We ran r²SCAN+rVV10 shifted to the HSE06 gap on C12H13NO3RuSi (space group P-1) and found that its static refractive index n(0) is 1.83, its clamped-ion dielectric permittivity ε(∞) is 3.34, its refractive index at 589 nm is 1.88, its birefringence in the long-wavelength limit is 0.143, its optical birefringence at 589 nm is 0.161 and its Abbe coefficient is 20.